DFT results

* amorphous InGaZnO4 of low density (5.24 g/cm³), O atom (bonded to 1 In, 1 Ga and 1 Zn; 3.07 Å from the defect) at an O vacancy (charge 0; the missing O was bonded to 2 Ga and 1 Zn; nearest metals Ga at 1.5 Å, Ga at 1.6 Å, Zn at 1.9 Å, Zn at 3.1 Å and Ga at 3.7 Å): HSE06 on r2SCAN geometries (remark: such values missed their lab check; a learned potential made the glass) ¹⁷O QCC (C_Q) 4.99 MHz
* 2H-WS2 (P63/mmc) with Br on 1% of the S sites (3.7×10²⁰ cm⁻³), bulk layered crystal, periodic array of neutral dopants, at the undoped r2SCAN+rVV10 lattice, no spin-orbit coupling: LAK on r2SCAN+rVV10 geometries (remark: not checked against measurements; its carriers are neither clearly free nor bound; the conduction band edge is ill-defined) dopant-induced energy shift of the lowest level arising from conduction-band-edge splitting in the majority-spin channel -0.140 eV, percentage spectral weight in the lowest-lying majority-spin level of the split conduction band bottom 50 %, ΔE on doping (2nd-lowest sublevel of the split CB edge, majority spin) 0.033 eV, spectral weight of the second-lowest level into which the conduction band edge splits (majority spin) 41 %
* the gas-phase dissociation ZnCl(dmae)⁻ → ZnCl⁻ + dmae, dmae: 2-dimethylaminoethoxo: ωB97M-V//ωB97X-D3(BJ) (remark: not checked against measurements) ΔE of dissociation at 0 K 2.26 eV
* C (space group Fd-3m), F at a substitutional site, charge -2, spin 1/2, about Cs symmetry, nucleus: C with 4 C at 1.46 to 1.55 Å, 1.46 Å from the atom with the most spin: HSE06 A_iso(¹³C) -26.2 MHz, dipolar part of the ¹³C hyperfine interaction, (A∥ − A_iso)/2 1.02 MHz, spin density integrated over the atom's Voronoi cell -0.007 electrons, s contribution to the site's PAW-sphere spin magnetisation -0.004 electrons, atomic p spin population ρp (PAW sphere) -0.018 electrons